First-principles data

amorphous Ga-Zn oxide (Ga:Zn = 2:1), Zn atom (bonded to 3 O at 1.90 to 1.94 Å), defect-free, quenched sample 3; LAK on r²SCAN geometries (remark: such values missed their lab check; a learned potential made the glass); quadrupole coupling C_Q of ⁶⁷Zn: 49.9 MHz
amorphous In-Ga-Zn-O (In:Ga:Zn = 1:4:1), Zn atom (bonded to 4 O; 3.19 Å from the defect) at an O vacancy holding two H (charge +2; as one H on metal and a hydroxyl; the missing O was bonded to 1 In, 1 Ga and 1 Zn; nearest metals Ga at 2.1 Å, Zn at 2.2 Å, In at 2.7 Å, Ga at 2.8 Å and Zn at 3.1 Å); r2SCAN meta-GGA (remark: such values missed their lab check; a learned potential made the glass); quadrupole coupling C_Q of ⁶⁷Zn: 8.8 MHz; field-gradient asymmetry η: 0.35
gallium zinc oxide (amorphous, 1 Ga per 5 Zn), Zn atom (bonded to 5 O at 1.93 to 2.27 Å), pristine, quenched model 6; LAK on r²SCAN geometries (remark: such values missed their lab check; a learned potential made the glass); quadrupole coupling C_Q of ⁶⁷Zn: -25.4 MHz
indium zinc oxide (amorphous, 1 In per 2 Zn), Zn atom (bonded to 4 O; 3.44 Å from the defect) at interstitial H (charge -1; as a hydroxyl; nearest metals Zn at 2.3 Å, Zn at 2.4 Å, In at 2.8 Å, Zn at 3.0 Å and In at 3.0 Å); r2SCAN meta-GGA (remark: such values missed their lab check; a learned potential made the glass; it may ionize in a larger cell; metals trap two of the electrons, and in HSE06 such forms are almost never as stable as charge +1); quadrupole coupling C_Q of ⁶⁷Zn: 23.4 MHz; field-gradient asymmetry η: 0.85
gallium zinc oxide (amorphous, 1 Ga per 2 Zn), Zn atom (bonded to 5 O at 1.94 to 2.40 Å), pristine, quenched model 3; r²SCAN with semicore states (remark: such values missed their lab check; a learned potential made the glass); quadrupole coupling C_Q of ⁶⁷Zn: -22.8 MHz
amorphous In-Zn oxide (In:Zn = 1:5), Zn atom (bonded to 4 O; 2.44 Å from the defect) at an O vacancy holding two H (charge +2; as one H on metal and a hydroxyl; the missing O was bonded to 4 Zn; nearest metals Zn at 1.9 Å, Zn at 2.0 Å, Zn at 2.2 Å, Zn at 2.4 Å and Zn at 2.7 Å); LAK on r²SCAN geometries (remark: such values missed their lab check; a learned potential made the glass); quadrupole coupling C_Q of ⁶⁷Zn: -29.2 MHz
amorphous In-Ga-Zn-O (In:Ga:Zn = 2:1:2), Zn atom (bonded to 5 O at 1.90 to 2.23 Å), pristine, quenched model 6; LAK on r²SCAN geometries (remark: such values missed their lab check; a learned potential made the glass); quadrupole coupling C_Q of ⁶⁷Zn: 26.4 MHz
amorphous In-Ga-Zn-O (In:Ga:Zn = 2:1:3), Zn atom (bonded to 4 O; 3.64 Å from the defect) at an O vacancy holding one H (charge -1; as H on metal; the missing O was bonded to 2 In, 1 Ga and 1 Zn; nearest metals In at 1.8 Å, In at 2.2 Å, Ga at 2.4 Å, Zn at 2.8 Å and Zn at 3.4 Å); HSE06 on r²SCAN geometries (remark: such values missed their lab check; a learned potential made the glass; it may ionize in a larger cell; metals trap two of the electrons, and in HSE06 such forms are almost never as stable as charge +1; includes a lasting rearrangement of the glass); quadrupole coupling C_Q of ⁶⁷Zn: 13.6 MHz
indium zinc oxide (amorphous, 1 In per 3 Zn), Zn atom (bonded to 4 O at 1.90 to 2.05 Å) (the lower in coupling of 2 such), pristine, quenched model 6; r²SCAN with semicore states (remark: such values missed their lab check; a learned potential made the glass); quadrupole coupling C_Q of ⁶⁷Zn: 17.0 MHz
amorphous In-Ga-Zn-O (In:Ga:Zn = 1:1:2), Zn atom (neighbours O at 1.88, 1.89 and 1.95 Å; nearest metal In at 2.95 Å; 2.12 Å from the defect) at an O vacancy (charge +2; the missing O was bonded to 1 Ga and 3 Zn; nearest metals Zn at 2.1 Å, Zn at 2.3 Å, Ga at 2.9 Å, Zn at 2.9 Å and Zn at 3.4 Å); LAK on r²SCAN geometries (remark: such values missed their lab check; a learned potential made the glass); quadrupole coupling C_Q of ⁶⁷Zn: 50.1 MHz; field-gradient asymmetry η: 0.41
gallium zinc oxide (amorphous, 1 Ga per 1 Zn), Zn atom (bonded to 4 O at 1.90 to 2.06 Å) (the lower in coupling of 2 such), pristine, quenched model 3; LAK on r²SCAN geometries (remark: such values missed their lab check; a learned potential made the glass); quadrupole coupling C_Q of ⁶⁷Zn: -26.0 MHz
amorphous In-Ga-Zn-O (In:Ga:Zn = 1:3:6), Zn atom (bonded to 4 O; 3.04 Å from the defect) at an O vacancy (charge +2; the missing O was bonded to 1 In and 3 Zn; nearest metals Zn at 2.2 Å, Zn at 2.2 Å, Zn at 2.3 Å, In at 2.4 Å and Zn at 3.0 Å); HSE06 on r²SCAN geometries (remark: such values missed their lab check; a learned potential made the glass; includes a lasting rearrangement of the glass; the sign means little, as η is near 1); quadrupole coupling C_Q of ⁶⁷Zn: 20.4 MHz
indium zinc oxide (amorphous, 2 In per 1 Zn), Zn atom (bonded to 6 O; to 5 O without the defect; 2.62 Å from the defect) at interstitial H (charge -1; as a hydroxyl; nearest metals Zn at 2.4 Å, Zn at 2.5 Å, Zn at 2.5 Å, Zn at 2.6 Å and In at 3.0 Å); HSE06 on r²SCAN geometries (remark: such values missed their lab check; a learned potential made the glass; it may ionize in a larger cell; metals trap two of the electrons, and in HSE06 such forms are almost never as stable as charge +1); quadrupole coupling C_Q of ⁶⁷Zn: -15.5 MHz
amorphous In-Ga-Zn-O (In:Ga:Zn = 2:3:1), Zn atom (bonded to 5 O; 3.35 Å from the defect) at an O vacancy with one H 6.0 Å away (charge -1; as H on metal; the missing O was bonded to 1 In and 2 Ga; the metals nearest to the vacant site are In at 2.0 Å, Zn at 2.3 Å, Ga at 2.5 Å, Ga at 3.0 Å and In at 3.1 Å); r2SCAN meta-GGA (remark: such values missed their lab check; a learned potential made the glass; it may ionize in a larger cell; metals trap two of the electrons, and in HSE06 such forms are almost never as stable as charge +1); quadrupole coupling C_Q of ⁶⁷Zn: -10.6 MHz; field-gradient asymmetry η: 0.81
amorphous In-Ga-Zn-O (In:Ga:Zn = 5:1:6), Zn atom (bonded to 4 O; to 5 O without the defect; 3.22 Å from the defect) at an O vacancy holding two H (charge +2; as one H on metal and a hydroxyl; the missing O was bonded to 1 In and 2 Zn; nearest metals Zn at 1.9 Å, Zn at 2.0 Å, In at 2.2 Å, Zn at 2.7 Å and Zn at 3.1 Å); HSE06 on r²SCAN geometries (remark: such values missed their lab check; a learned potential made the glass); quadrupole coupling C_Q of ⁶⁷Zn: -18.1 MHz
amorphous In-Ga-Zn-O (In:Ga:Zn = 4:1:1), Zn atom (bonded to 4 O; 3.78 Å from the defect) at an O vacancy holding two H (charge +2; as one H on metal and a hydroxyl; the missing O was bonded to 3 In; nearest metals In at 2.1 Å, In at 2.1 Å, In at 2.2 Å, In at 3.0 Å and In at 3.5 Å); LAK on r²SCAN geometries (remark: such values missed their lab check; a learned potential made the glass; the structure isn't a minimum in HSE06); quadrupole coupling C_Q of ⁶⁷Zn: 22.5 MHz